Crystal; Case; Method; Remark; C_Q(¹⁷O) [MHz]
amorphous InGaZnO4 with a low mass density of 5.24 g cm⁻³; "O atom (bonded to 1 Ga and 2 Zn; 3.40 Å from the defect) at an O vacancy holding one H (charge -1; as H on metal; the missing O was bonded to 2 Ga and 2 Zn; nearest metals Ga at 1.8 Å, Zn at 2.5 Å, Ga at 2.9 Å, In at 3.3 Å and Zn at 3.5 Å)"; HSE06 on r2SCAN geometries; "such values missed their lab check; a learned potential made the glass; it may ionize in a larger cell; metals trap two of the electrons, and in HSE06 such forms are almost never as stable as charge +1; includes a lasting rearrangement of the glass; the sign means little, as η is near 1"; -3.44